{"formula": "Sr2O(CN2)", "sg": "Ibam", "xc": "BSE on r2SCAN", "carbon K-edge XANES linear dichroic signal [Mb]": 19.00, "BSE depth of the lowest-energy C K-edge XAS peak below the CBM [eV]": 3.2}